Simulation summary

LiTi4N5(0 0 1) slab (I4/m, No. 87), slab: large / r²SCAN / adsorption energy of F by r2SCAN -1.284 eV
Nb2AlC MAX phase(10-10) slab (P6_3/mmc, No. 194) / r²SCAN / adsorption energy of F by r2SCAN -1.86 eV
Ta11Pt4 (P42/mnm), (001) surface / r²SCAN / adsorption energy of F by r2SCAN -2.307 eV
SrAu2Al5 (Immm), (103) surface / r²SCAN / adsorption energy of F by r2SCAN -2.267 eV